First-principles data

Crystal	Space group	System	Method	Remark	Calculated band gap E_g [eV]
HfRhCoGa	#216	-	DFT (PBEsol)	-	0.00
C4H9PO4S	Pc	-	r²SCAN+D4	-	4.34
CaAuGa6	#123	-	DFT (PBEsol)	-	0.00
Ti2RuNi2Si5	P4mm	-	DFT (r2SCAN)	-	0.00
Ag2HfWO6	#146	-	r²SCANh	-	3.27
YSc2GaC	P4/mmm	on the lattice of YSc2AlC	WC	-	0.00
Hf6SiGe5	#5	-	DFT (PBEsol)	-	0.00
LiAgBi2Se4	P2/m	-	hybrid DFT (HSE06)	-	0.86
C2H9N4Se4P	#9	-	rVV10	-	2.08
Cs2SnF6	#225	-	GW (G0W0 from PBE)	-	9.60
C6H16Cu2N2O12	#2	at 1.5 GPa	rev-vdW-DF2	-	0.42
Hf4CoNi3Si4	#25	-	HISS	-	0.00
MgV2O2F8	C2/m	at 1 GPa	HSE06+D3	-	5.46
Sr3GeO	Pnma	+1.2% uniaxial strain along [010]	GW (G0W0 from r²SCAN)	doubtful: the k-mesh, or the interpolation on it, may be too coarse	0.87
Ba2SnAs2	#71	-	hybrid DFT (HSE06)	-	0.00
Al5As3Se3	Pmm2	at 1 GPa	DD-r²SCANH	-	2.32